Computed values

Crystal & Space group & Method & Result \\
\hline
monoclinic Ba(BF4)2 (barium tetrafluoroborate) & C2/m, No. 12 & r2SCAN & B–F nearest-neighbor distance 1.39 Å; Ba–F nearest-neighbor distance 2.69 Å \\
rhombohedral Bi6PdIr & R-3, No. 148 & r2SCAN+rVV10 & Ir–Bi nearest-neighbor distance 2.72 Å; Pd–Bi nearest-neighbor distance 2.80 Å \\
orthorhombic IrCoY6 & Pmc21, No. 26 & r2SCAN & Y–Co nearest-neighbor distance 2.69 Å; Y–Ir nearest-neighbor distance 2.72 Å \\
trigonal U2YK3O9 & P-3m1, No. 164 & r2SCAN & U–O nearest-neighbor distance 2.03 Å; Y–O nearest-neighbor distance 2.25 Å; K–O nearest-neighbor distance 3.01 Å \\
orthorhombic RbClO2 & Cmcm, No. 63 & r2SCAN & Cl–O nearest-neighbor distance 1.57 Å; Rb–O nearest-neighbor distance 2.95 Å \\
tetragonal Fe4LaSi4 & I4/m, No. 87 & r2SCAN & Fe–Si nearest-neighbor distance 2.30 Å; La–Si nearest-neighbor distance 3.16 Å \\
tetragonal InAu2Pd9 & P4/mmm, No. 123 & r2SCAN & Pd–Au nearest-neighbor distance 2.80 Å; nearest-neighbour Pd–Pd distance 2.80 Å; Pd–In nearest-neighbor distance 2.81 Å \\
tetragonal ZnRhBa2N & P4/mmm, No. 123 & r2SCAN+rVV10 & Rh–N nearest-neighbor distance 1.89 Å; Ba–N nearest-neighbor distance 2.86 Å; Ba–Zn nearest-neighbor distance 3.43 Å \\
tetragonal Bi4ZnLa2 & P-4m2, No. 115 & r2SCAN+rVV10 & Zn–Bi nearest-neighbor distance 2.76 Å; nearest-neighbour Bi–Bi distance 3.24 Å; La–Zn nearest-neighbor distance 3.34 Å \\
hexagonal Bi2InCa2 & P63/mmc, No. 194 & r2SCAN+rVV10 & In–Bi nearest-neighbor distance 2.97 Å; Ca–Bi nearest-neighbor distance 3.27 Å \\
tetragonal In5ZrMg2 & I4/mmm, No. 139 & r2SCAN & nearest-neighbour In–In distance 3.13 Å; Mg–In nearest-neighbor distance 3.13 Å; Zr–In nearest-neighbor distance 3.13 Å \\
monoclinic CuCeCsI6 & C2, No. 5 & r2SCAN+rVV10 & Cu–I nearest-neighbor distance 2.55 Å; Ce–I nearest-neighbor distance 3.00 Å; Cs–I nearest-neighbor distance 3.72 Å \\
monoclinic Y6Ge2Te3Se & C2/m, No. 12 & r2SCAN+rVV10 & Y–Ge nearest-neighbor distance 2.81 Å; Y–Se nearest-neighbor distance 2.93 Å; Y–Te nearest-neighbor distance 3.09 Å \\
trigonal Zn2Au2Ca3As4 & P-3m1, No. 164 & r2SCAN & Au–As nearest-neighbor distance 2.50 Å; Zn–As nearest-neighbor distance 2.56 Å; Ca–As nearest-neighbor distance 3.06 Å \\
monoclinic PtAgO2 & C2/m, No. 12 & r2SCAN & Pt–O nearest-neighbor distance 2.01 Å; Ag–O nearest-neighbor distance 2.15 Å \\
CuSeO3 & P21/m & r2SCAN+rVV10 & Se–O nearest-neighbor distance 1.70 Å; Cu–O nearest-neighbor distance 1.92 Å \\
orthorhombic TbBO3 (terbium orthoborate) & Ama2, No. 40 & r2SCAN & B–O nearest-neighbor distance 1.37 Å; Tb–O nearest-neighbor distance 2.26 Å \\
monoclinic AgPtPd3 & C2/m, No. 12 & r2SCAN & Pd–Pt nearest-neighbor distance 2.73 Å; nearest-neighbour Ag–Ag distance 2.77 Å; nearest-neighbour Pd–Pd distance 2.77 Å \\
tetragonal Sr6N2Po3 & I4/mmm, No. 139 & r2SCAN+rVV10 & Sr–N nearest-neighbor distance 2.35 Å; Sr–Po nearest-neighbor distance 3.45 Å \\
monoclinic Ru2LiKO8 & C2/m, No. 12 & r2SCAN & Ru–O nearest-neighbor distance 1.71 Å; Li–O nearest-neighbor distance 2.02 Å; K–O nearest-neighbor distance 2.76 Å \\
ZrTa(PO4)3 & R3c & r2SCAN & P–O nearest-neighbor distance 1.51 Å; Ta–O nearest-neighbor distance 1.95 Å; Zr–O nearest-neighbor distance 2.05 Å \\
HfVCr & Imma & r2SCAN & nearest-neighbour Cr–Cr distance 2.53 Å; nearest-neighbour V–V distance 2.57 Å; Hf–V nearest-neighbor distance 2.99 Å \\
tetragonal AlInSc6 & P4/mmm, No. 123 & r2SCAN & Sc–Al nearest-neighbor distance 3.14 Å; nearest-neighbour Sc–Sc distance 3.14 Å; Sc–In nearest-neighbor distance 3.17 Å \\
orthorhombic Sn3CuCa & Cmmm, No. 65 & r2SCAN & Cu–Sn nearest-neighbor distance 2.50 Å; Ca–Sn nearest-neighbor distance 3.41 Å \\